crystal  case  method  remark  result
an adlayer of CH3C on Co/Si-terminated CoSi2(110)  1.21 nm² cell  RPBE//rev-vdW-DF2  not checked against measurements  mean formation energy per adsorbate (0.8 per nm², against CH4(g) and H2(g)) 2.20 eV; mean formation energy per adsorbate (3.3 per nm², against CH4(g) and H2(g)) 2.44 eV; mean formation energy per adsorbate (4.9 per nm², against CH4(g) and H2(g)) 2.52 eV; mean formation energy per adsorbate (6.6 per nm², against CH4(g) and H2(g)) 2.60 eV
halite-type AlN with scandium replacing 8.33% of the host cations  stress-free, one quasi-random Al44Sc4N48 cell  r2SCAN+rVV10  -  volume per cation site 16.99 Å³
reaction H<sub>2</sub>* + F* → HF* + H* on Si-terminated TaSi<sub>2</sub>(10-12)  -  r2SCAN+rVV10//rev-vdW-DF2  not checked against measurements  reaction energy (each species adsorbed separately) 0.62 eV
polar orthorhombic (Pca21) HfO2  (001) film at +3% biaxial strain, single domain, axis 1 the long one and 3 along the polarization as counted from fluorite  r2SCAN+rVV10  -  clamped-ion piezoelectric constant e33 0.55 C/m²; internal-strain part of the piezoelectric constant e33 -3.01 C/m²; clamped-ion elastic constant C33 425 GPa
aqueous cleavage of the Si-O bond of Si(OH)3-OSi(OH)3 (a cluster model of SiO2) by water (helped by NH4⁺)  3 further explicit waters, etchant at 1 mol/L, associative path  ωB97M-V/SMD//B3LYP-D4  this method missed its lab check; the change with temperature is unreliable  Gibbs energy barrier at 80 °C (largest rise from the reactants or any minimum reached first) 97.4 kJ/mol; log10 of the Eyring rate per bond in s⁻¹ (80 °C, 1 mol/L of etchant) -1.5
gaseous TaF2⁺  triplet, cation of: tantalum difluoride  r2SCAN-D4//ωB97X-D3(BJ)  the singlet is spin-contaminated, so the true gap is probably about twice this  electronic energy of the singlet relative to the triplet 0.18 eV
one Mo atom on free-standing pristine monolayer 1H-MoS2, at 2% biaxial tension  -  rev-vdW-DF2 on r2SCAN+rVV10 geometries  not checked against measurements; a trap on the path costs more to leave; assumes that the spin changes freely  barrier to pass through the sheet from where it lands 0.97 eV
Cr substituting for Hf in free-standing monolayer 1T-HfS<sub>2</sub>  -  rev-vdW-DF2  depends on the cell's size; not checked against measurements  formation energy when neutral (from bcc Cr and hcp Hf) 3.76 eV
gas-phase dissociative electron attachment e⁻ + InCl2(StBu) → InCl2 + StBu⁻  -  r2SCAN-D4//ωB97X-D3(BJ)  not checked against measurements  thermochemical threshold energy at 0 K 0.82 eV
polar orthorhombic (Pca21) ZrO2 with Y on 6.25% of the cation sites and compensating vacancies on 1.56% of the O sites  stress-free, one quasi-random Zr30Y2O63 cell, uniform polarization reversal through the tetragonal structure  PBEsol  -  spontaneous polarization (half the charge switched along c) 48.8 μC/cm²
a-InGaZnO<sub>4</sub> cooled at a rate of 3 × 10¹² K/s  O atom (bonded to 2 In and 2 Ga; 3.16 Å from the defect) at interstitial H (charge -1; as a hydroxyl; nearest metals Ga at 2.4 Å, Ga at 2.5 Å, Zn at 2.5 Å, Ga at 2.6 Å and In at 2.7 Å)  HSE06 on r2SCAN geometries  such values missed their lab check; a learned potential made the glass; metals trap two of the electrons, and in HSE06 such forms are almost never as stable as charge +1; includes a lasting rearrangement of the glass  quadrupole coupling C_Q of ¹⁷O 3.72 MHz
polar Pca2_1 Hf<sub>0.5</sub>Zr<sub>0.5</sub>O<sub>2</sub>(111) slab between the (0001) faces of two ruthenium electrodes shorted together  6 cation planes thick, ordered alloy, hcp Ru strained to fit the film, abrupt single-domain model, polarization counted from cubic fluorite, with Si in place of all the outermost cations at its top interface, at the bottom electrode  TASK on r2SCAN+rVV10 geometries  the same calculation in r2SCAN+rVV10 missed its lab check; includes any change in the interface's bonding  change in the electron barrier on polarization switching (pointing away from the electrode minus toward it) -0.15 eV